Computed values

- alpha-mercuric chromate: r²SCAN+rVV10 D_calc 6.37 g/cm^3, energy relative to competing phases -39 meV atom⁻¹, cohesive energy (E_coh) 4.00 eV per atom [experiment: density = 6.14 g/cm³]
- HfAsI (Pmmn, no. 59): HSE06+D3 calculated bandgap 0.05 eV
- SrLuTcH6 (R3m): r²SCAN average volume per atom 11.2 Å³/atom
- TbTl9 (P2/m, no. 10): r²SCAN (remark: 4f levels left out) calculated bandgap 0.00 eV
- Cs2NaBiBr6 (I4/m, no. 87): DD-r²SCANH with spin-orbit coupling calculated bandgap 4.27 eV
- K3SrPd (P-3m1, no. 164): r²SCAN+rVV10 magnetization M 0.00 Bohr magnetons per atom
- Re4OsAl4 (I4/mmm, no. 139): time-dependent r²SCAN TDDFT principal electron energy-loss peak position 24.8 eV
- TiW2C3 (R3m, no. 160): r²SCAN average volume per atom 10.3 Å³/atom
- SrCu2O4 (Ibam, no. 72): r²SCAN enthalpy of formation -1.45 eV per atom
- MgHg2Cl2 (P-3m1, no. 164): r²SCAN+rVV10 calculated bandgap 1.66 eV
- K2Sc2As2O7 (P-3m1, no. 164): r²SCAN+rVV10 calculated bandgap 4.39 eV
- CaMg2Si2 (P4/mmm, no. 123): r²SCAN calculated bandgap 0.00 eV